* MgRh2Zn3 in P21/m, (010) surface, 4.0 Å film: AM05 work function 2.94 eV
* TaMo2B2 in P4/mbm, (100) surface, 12.1 Å film: DFT (r2SCAN) work function 4.44 eV
* (11-20)-oriented AgAu2Nb surface in R3m, no. 160, 8.7 Å thick film: N12 work function 4.15 eV
* (110)-oriented Mo4PtTa5 surface in P4/mmm, no. 123, 4.6 Å thick film: hybrid DFT (HSE06) work function 4.58 eV
* (110)-oriented MoNbV2 surface in P4/mmm, no. 123, 8.7 Å thick film: hybrid DFT (HSE06) work function 4.63 eV
* (110)-oriented Co2La6N surface in C2/m, no. 12, 7.5 Å thick film: DFT (PBEsol) work function 2.63 eV
* SmRh in Pm-3m, (110) surface, 4.8 Å film: hybrid DFT (HSE06) work function 2.79 eV
* (10-10)-oriented Co5Fe surface in P-62m, no. 189, 7.4 Å thick film: DFT-LDA work function 4.26 eV
* (11-20)-oriented Al4CoRhRu2 surface in R3m, no. 160, 8.3 Å thick film: r²SCAN-L work function 4.67 eV
* Pt4Cu3Al in C2/m, (100) surface, 3.9 Å film: DFT (r2SCAN) work function 5.22 eV
* (010)-oriented CoTeY3 surface in P21/m, no. 11, 11.6 Å thick film: DFT (r2SCAN) work function 2.85 eV
* (101)-oriented CrV8 surface in I4/mmm, no. 139, 11.1 Å thick film: DFT (PBEsol) work function 3.89 eV